DFT results

Compound, Space group, Case, Method, Calculated band gap Eg [eV]
YIrGe, Pnma, "(010) surface, 6.4 Å film", HSE06 hybrid DFT, 0.00
tetragonal Nb2RhCo, "P4/mmm, tetragonal", -, HSE06 hybrid DFT, 0.00
monoclinic Ga6NSb3As2, "Pm, monoclinic", -, HSE06 hybrid DFT, 0.00
YTi2Co2, I4/mmm, "(100) surface, 4.1 Å film", HISS, 0.00
Zr5TiZn6, Cmmm, "(010) surface, 6.9 Å film", HSE06 hybrid DFT, 0.00
monoclinic SrCuMnSe3, "P21/m, monoclinic", -, GGA-PBEsol, 0.00
monoclinic LiCu2TaSeS3, "Cm, monoclinic", -, GW (G0W0@r2SCAN), 2.92
orthorhombic Ti3FeN(110), "Cmcm, orthorhombic", 5.7 Å thick film, HSE06 hybrid DFT, 0.00